{"formula": "gas-phase reaction InMe(OH)2 → InMe(OH) + OH", "xc": "a collision-limit estimate on r²SCAN-D4//PBE0-D3(BJ)", "remark": "not checked against measurements", "log10 of an upper bound on the high-pressure rate constant in s⁻¹ (200 °C)": -20.6, "log10 of an upper bound on the high-pressure rate constant in s⁻¹ (300 °C)": -13.9, "log10 of an upper bound on the high-pressure rate constant in s⁻¹ (400 °C)": -9.1}
{"formula": "gas-phase reaction InCp → In + Cp", "xc": "a collision-limit estimate on ωB97M(2)//PBE0-D3(BJ)", "remark": "not checked against measurements; spin-orbit coupling is treated only roughly", "log10 of an upper bound on the high-pressure rate constant in s⁻¹ (200 °C)": -18.2, "log10 of an upper bound on the high-pressure rate constant in s⁻¹ (300 °C)": -12.0, "log10 of an upper bound on the high-pressure rate constant in s⁻¹ (400 °C)": -7.7}
{"formula": "gas-phase reaction Ga(dmp)3 → Ga(dmp)2 + dmp", "case": "dmp: 3-dimethylaminopropyl", "xc": "a collision-limit estimate on ωB97M-V//PBE0-D3(BJ)", "remark": "not checked against measurements", "log10 of an upper bound on the high-pressure rate constant in s⁻¹ (200 °C)": -13.2, "log10 of an upper bound on the high-pressure rate constant in s⁻¹ (300 °C)": -7.0, "log10 of an upper bound on the high-pressure rate constant in s⁻¹ (400 °C)": -2.7}
{"formula": "gas-phase reaction W(C6H6)(CO)3 → W(CO)3 + C6H6", "xc": "a collision-limit estimate on r²SCAN-D4//PBE0-D3(BJ)", "remark": "not checked against measurements", "log10 of an upper bound on the high-pressure rate constant in s⁻¹ (200 °C)": -15.4, "log10 of an upper bound on the high-pressure rate constant in s⁻¹ (300 °C)": -9.4, "log10 of an upper bound on the high-pressure rate constant in s⁻¹ (400 °C)": -5.3}
{"formula": "gas-phase reaction TaI4 → TaI3 + I", "xc": "a collision-limit estimate on r²SCAN-D4//PBE0-D3(BJ)", "remark": "not checked against measurements", "log10 of an upper bound on the high-pressure rate constant in s⁻¹ (200 °C)": -15.7, "log10 of an upper bound on the high-pressure rate constant in s⁻¹ (300 °C)": -9.9, "log10 of an upper bound on the high-pressure rate constant in s⁻¹ (400 °C)": -5.8}
{"formula": "gas-phase reaction Ge(OMe)2 → Ge(OMe) + OMe", "xc": "a collision-limit estimate on CCSD(T)//PBE0-D3(BJ)", "remark": "not checked against measurements", "log10 of an upper bound on the high-pressure rate constant in s⁻¹ (200 °C)": -24.4, "log10 of an upper bound on the high-pressure rate constant in s⁻¹ (300 °C)": -16.9, "log10 of an upper bound on the high-pressure rate constant in s⁻¹ (400 °C)": -11.7}
{"formula": "gas-phase reaction Si(OH) → Si + OH", "xc": "a collision-limit estimate on ωB97M(2)//PBE0-D3(BJ)", "remark": "not checked against measurements", "log10 of an upper bound on the high-pressure rate constant in s⁻¹ (200 °C)": -38.2, "log10 of an upper bound on the high-pressure rate constant in s⁻¹ (300 °C)": -28.8, "log10 of an upper bound on the high-pressure rate constant in s⁻¹ (400 °C)": -22.1}
{"formula": "gas-phase reaction Hf(OMe)4(PMe3) → Hf(OMe)4 + PMe3", "xc": "a collision-limit estimate on ωB97M-V//PBE0-D3(BJ)", "remark": "not checked against measurements; at the collision or kT/h limit", "log10 of an upper bound on the high-pressure rate constant in s⁻¹ (300 °C)": 13.1}
{"formula": "gas-phase reaction Fe(mmp)3 → Fe(mmp)2 + mmp", "case": "mmp: 1-methoxy-2-methyl-2-propoxo", "xc": "a collision-limit estimate on r²SCAN-D4//PBE0-D3(BJ)", "remark": "not checked against measurements", "log10 of an upper bound on the high-pressure rate constant in s⁻¹ (200 °C)": -9.5, "log10 of an upper bound on the high-pressure rate constant in s⁻¹ (300 °C)": -4.1, "log10 of an upper bound on the high-pressure rate constant in s⁻¹ (400 °C)": -0.3}
{"formula": "gas-phase reaction MoF4Cl → MoF3Cl + F", "xc": "a collision-limit estimate on ωB97M(2)//PBE0-D3(BJ)", "remark": "not checked against measurements", "log10 of an upper bound on the high-pressure rate constant in s⁻¹ (200 °C)": -24.6, "log10 of an upper bound on the high-pressure rate constant in s⁻¹ (300 °C)": -17.2, "log10 of an upper bound on the high-pressure rate constant in s⁻¹ (400 °C)": -12.1}
{"formula": "the gas-phase reaction Hf(MeCp)F3 → Hf(MeCp)F2 + F", "xc": "a collision-limit estimate on ωB97M-V//PBE0-D3(BJ)", "remark": "not checked against measurements", "log10 of an upper bound on the high-pressure rate constant in s⁻¹ (200 °C)": -54.7, "log10 of an upper bound on the high-pressure rate constant in s⁻¹ (300 °C)": -42.2, "log10 of an upper bound on the high-pressure rate constant in s⁻¹ (400 °C)": -33.4}
{"formula": "gas-phase reaction WF6(NHMe2) → WF6 + HNMe2", "xc": "a collision-limit estimate on ωB97M-V//PBE0-D3(BJ)", "remark": "not checked against measurements", "log10 of an upper bound on the high-pressure rate constant in s⁻¹ (200 °C)": 11.7, "log10 of an upper bound on the high-pressure rate constant in s⁻¹ (300 °C)": 12.9}